Computed values

Q: What does PW91 give for the (001) surface of C54 titanium disilicide (#70) (thickness t = 8.5 Å)?
A: The density of states within about 0.2 eV of the Fermi level is 0.749 states/eV per atom.

Q: What does rVV10 give for a sheet of 2H-niobium disulfide (2 monolayers)?
A: The density of states within about 0.2 eV of the Fermi level is 0.960 states/eV per atom.

Task: estimate the DFT (PBEsol) result for the (110) surface of FeRu (P4/mmm) (5.4 Å film) (remark: doubtful).
Answer: density of states within about 0.2 eV of the Fermi level 2.097 states/eV per atom

Task: estimate the DFT-LDA result for the (10-11) surface of TiO (P-62m) (9.5 Å film).
Answer: density of states within about 0.2 eV of the Fermi level 0.472 states/eV per atom

Task: estimate the DFT-LDA result for the (110) surface of ZrTiN2 (P4/mmm) (6.6 Å film).
Answer: density of states within about 0.2 eV of the Fermi level 0.441 states/eV per atom

Task: estimate the revPBE result for the (110) surface of IrCo2Ni (Pmmm) (4.2 Å film) (remark: not the ground state).
Answer: density of states within about 0.2 eV of the Fermi level 1.448 states/eV per atom, spin polarisation near the Fermi level -50.16 % and largest spin moment on one atom 1.860 μB

Q: What does DFT (PBE) give for the (110) surface of CuNiSe2S2 (#10) (thickness t = 11.6 Å)?
A: The density of states within about 0.2 eV of the Fermi level is 0.583 states/eV per atom.

Q: What does DFT (PBE) give for the (11-20) surface of ZrHf (#187) (thickness t = 9.7 Å) (remark: doubtful)?
A: The density of states within about 0.2 eV of the Fermi level is 0.890 states/eV per atom.

Q: What does DFT-LDA give for a sheet of Al2SbAs (P4mm) (3 layers)?
A: The density of states within about 0.2 eV of the Fermi level is 0.088 states/eV per atom.

Task: estimate the DFT (PBEsol) result for the (010) surface of MnP-type palladium monosilicide (#62) (thickness t = 5.1 Å).
Answer: density of states within about 0.2 eV of the Fermi level 0.382 states/eV per atom

Q: What does DFT (PBE) give for Hf3TiC2N2 (P4mm)?
A: The density of states within about 0.2 eV of the Fermi level is 0.246 states/eV per atom, the shear modulus (Hill average) is 187.4 GPa, the Young's modulus (Hill average) is 448.9 GPa, the elastic constant C11 is 487.9 GPa, the elastic constant C12 is 146.1 GPa and the elastic constant C13 is 105.2 GPa.

Task: estimate the r2SCAN meta-GGA result for the (110) surface of CuMg (#99) (thickness t = 8.8 Å).
Answer: density of states within about 0.2 eV of the Fermi level 0.348 states/eV per atom

Task: estimate the DFT (PBE) result for Ta2CAl (#166).
Answer: density of states within about 0.2 eV of the Fermi level 0.648 states/eV per atom and mean Fermi velocity 4.090 10⁵ m/s

Q: What does DFT (PBEsol) give for the (100) surface of AlNaGe (#129) (thickness t = 10.4 Å)?
A: The density of states within about 0.2 eV of the Fermi level is 0.182 states/eV per atom.

Task: estimate the PBE+D4 result for the (010) surface of FeB-type lanthanum monosilicide (thickness t = 7.9 Å).
Answer: density of states within about 0.2 eV of the Fermi level 0.705 states/eV per atom

Task: estimate the DFT (PBE) result for the (100) surface of Fe2CoNi3 (C2) (6.1 Å film).
Answer: density of states within about 0.2 eV of the Fermi level 1.161 states/eV per atom, spin polarisation near the Fermi level -68.00 % and largest spin moment on one atom 2.849 μB